| crystal | space group | system | functional | remark | result |
|---|---|---|---|---|---|
| sphalerite (ZnS) | - | point defect W_Zn | HSE06 hybrid DFT | - | shortest W–S separation, defect charge +2 2.30 Å; magnitude of the W displacement from its lattice site for defect charge +2 0.04 Å; shortest W–S separation, defect charge 0 2.32 Å; magnitude of the W displacement from its lattice site for defect charge 0 0.00 Å; shortest W–S separation, defect charge -1 2.40 Å; magnitude of the W displacement from its lattice site for defect charge -1 0.27 Å |
| MgO | Fm-3m, #225 | N_O–N_O complex, charge +1, spin 1/2, about D2h symmetry, nucleus: N with 1 N at 1.47 Å and 4 Mg at 1.97 to 2.25 Å, part of the defect and with the most spin, mean of 2 alike | HSE06 hybrid DFT | this charge is never the stable one | local p-channel spin population (PAW-sphere projection) 0.283 electrons |
| anatase TiO2 (101) (bulk I41/amd, free-standing slab, 6 cation layers) | - | 2×1 cell, bare, doped with 1 Ba for Ti and 1 O vacancy per 39 Å² cell, dopants in the outermost cation layer | one-shot HSE06 on r2SCAN+rVV10 orbitals and geometries | not checked against measurements | solution energy (taking up rock-salt BaO and giving off rutile TiO2) -0.639 eV per Ba |
| quartz (SiO2) | P3221, #154 | O_i–P_Si complex, net spin 0 μB at charge +1 and 1 μB at charge 0, in a metastable form at charge 0 | HSE06 hybrid DFT | a lower electronic state was found; one vibration describes it poorly; from an extrapolated curve; such barriers missed their lab check, and real ones can be far lower | classical barrier for electron capture at charge state +1 (configuration-coordinate diagram) 0.00 eV; electron capture barrier from Marcus theory (initial charge state +1) 0.02 eV; non-radiative hole-capture barrier by Marcus theory, starting from charge state 0 0.15 eV |